Computed values

Calculations on the C vacancy in 3C-silicon carbide in #216 (most favourable atomic arrangement for each defect charge) with DFT (r2SCAN) (remark: not checked against measurements) yield a lowest principal elastic dipole moment at charge +1 and E_F = E_v (positive sign: defect expands the lattice) of -4.8 eV, a P_2 (principal elastic dipole components ordered P_1 ≤ P_2 ≤ P_3, positive = expansive), q = +1, E_F = E_VBM of -4.8 eV and a largest principal value of the elastic dipole tensor in charge state +1 with the Fermi level at the VBM (positive for lattice expansion) of 5.6 eV.
Calculations on a vacancy of Hf in HfSiO4 in I41/amd (in its lowest form at each charge) with DFT (r2SCAN) (remark: not checked against measurements) yield a lowest eigenvalue of the elastic dipole tensor in charge state 0 (positive for lattice expansion) of -3.3 eV, a second-largest principal component of the elastic dipole tensor for charge state 0 (positive if the defect expands the lattice) of 7.2 eV and a highest principal component of the elastic dipole tensor, P_max (charge state 0, positive for expansion of the host) of 9.2 eV.
Calculations on Sn on the Hf site in monoclinic hafnia in #14 (most favourable atomic arrangement for each defect charge) with hybrid DFT (HSE06) (remark: not checked against measurements) yield a lowest eigenvalue of the elastic dipole tensor in charge state 0 (positive for lattice expansion) of -2.5 eV, a second-largest principal component of the elastic dipole tensor for charge state 0 (positive if the defect expands the lattice) of -0.3 eV and a highest principal component of the elastic dipole tensor, P_max (charge state 0, positive for expansion of the host) of 2.5 eV.
With hybrid DFT (HSE06), we obtain for the C–Cr complex (C_Si–Cr_i) in Si (silicon) (most favourable atomic arrangement for each defect charge) a lowest eigenvalue of the elastic dipole tensor in charge state 0 (positive for lattice expansion) of -12.5 eV, a second-largest principal component of the elastic dipole tensor for charge state 0 (positive if the defect expands the lattice) of -10.2 eV and a highest principal component of the elastic dipole tensor, P_max (charge state 0, positive for expansion of the host) of 8.7 eV.
With hybrid DFT (HSE06), we obtain for Ga on the Al site in alpha-aluminum oxide in #167 (most favourable atomic arrangement for each defect charge) (remark: not checked against measurements) a lowest eigenvalue of the elastic dipole tensor in charge state 0 (positive for lattice expansion) of 4.1 eV, a second-largest principal component of the elastic dipole tensor for charge state 0 (positive if the defect expands the lattice) of 5.0 eV and a highest principal component of the elastic dipole tensor, P_max (charge state 0, positive for expansion of the host) of 5.0 eV.
Calculations on the N–vacancy complex (N_O–V_O) in ZnO (zinc(II) oxide) (most favourable atomic arrangement for each defect charge) with DD-r²SCAN (remark: not checked against measurements) yield a lowest principal elastic dipole moment at charge +1 and E_F = E_v (positive sign: defect expands the lattice) of 9.8 eV, a P_2 (principal elastic dipole components ordered P_1 ≤ P_2 ≤ P_3, positive = expansive), q = +1, E_F = E_VBM of 12.6 eV and a largest principal value of the elastic dipole tensor in charge state +1 with the Fermi level at the VBM (positive for lattice expansion) of 13.7 eV.
Calculations on the F–F complex (F_O–F_i) in m-zirconium dioxide (most favourable atomic arrangement for each defect charge) with DFT (r2SCAN) (remark: the supercell may bias an open shell's anisotropy; not checked against measurements) yield a lowest principal elastic dipole moment at charge -1 and E_F = E_v (positive sign: defect expands the lattice) of 1.0 eV, a P_2 (principal elastic dipole components ordered P_1 ≤ P_2 ≤ P_3, positive = expansive), q = -1, E_F = E_VBM of 3.2 eV and a largest principal value of the elastic dipole tensor in charge state -1 with the Fermi level at the VBM (positive for lattice expansion) of 5.5 eV.
With HSEsol, we obtain for C on the N site in Si2N2O (disilicon dinitride oxide) in #36 (most favourable atomic arrangement for each defect charge) (remark: the supercell may bias an open shell's anisotropy; not checked against measurements) a lowest eigenvalue of the elastic dipole tensor in charge state 0 (positive for lattice expansion) of 1.9 eV, a second-largest principal component of the elastic dipole tensor for charge state 0 (positive if the defect expands the lattice) of 4.2 eV and a highest principal component of the elastic dipole tensor, P_max (charge state 0, positive for expansion of the host) of 6.1 eV.
With DD-r²SCAN, we obtain for Ca on the Al site in AlN (aluminum nitride) (most favourable atomic arrangement for each defect charge) (remark: not checked against measurements) a lowest principal elastic dipole moment at charge -1 and E_F = E_v (positive sign: defect expands the lattice) of 8.3 eV, a P_2 (principal elastic dipole components ordered P_1 ≤ P_2 ≤ P_3, positive = expansive), q = -1, E_F = E_VBM of 23.0 eV and a largest principal value of the elastic dipole tensor in charge state -1 with the Fermi level at the VBM (positive for lattice expansion) of 23.0 eV.
Calculations on Sc on Mg's site in MgO in Fm-3m (in its lowest form at each charge) with hybrid DFT (HSE06) (remark: the supercell may bias an open shell's anisotropy; not checked against measurements) yield a lowest eigenvalue of the elastic dipole tensor in charge state 0 (positive for lattice expansion) of 4.8 eV, a second-largest principal component of the elastic dipole tensor for charge state 0 (positive if the defect expands the lattice) of 7.5 eV and a highest principal component of the elastic dipole tensor, P_max (charge state 0, positive for expansion of the host) of 7.5 eV.
Calculations on the Si–vacancy complex (Si_Ga–V_Ga) in InGaZnO4 (IGZO) in #10 (ordered-cation model, ground-state structure for each q) with DD-r²SCAN (remark: not checked against measurements) yield a lowest principal elastic dipole moment at charge -2 and E_F = E_v (positive sign: defect expands the lattice) of -3.7 eV, a P_2 (principal elastic dipole components ordered P_1 ≤ P_2 ≤ P_3, positive = expansive), q = -2, E_F = E_VBM of 3.0 eV and a largest principal value of the elastic dipole tensor in charge state -2 with the Fermi level at the VBM (positive for lattice expansion) of 8.4 eV.
Calculations on interstitial In in β-silicon nitride (at the energy minimum of the migration path) with DFT (r2SCAN) (remark: not checked against measurements) yield a lowest principal elastic dipole moment at charge +1 and E_F = E_v (positive sign: defect expands the lattice) of -0.3 eV, a P_2 (principal elastic dipole components ordered P_1 ≤ P_2 ≤ P_3, positive = expansive), q = +1, E_F = E_VBM of 17.5 eV and a largest principal value of the elastic dipole tensor in charge state +1 with the Fermi level at the VBM (positive for lattice expansion) of 17.5 eV.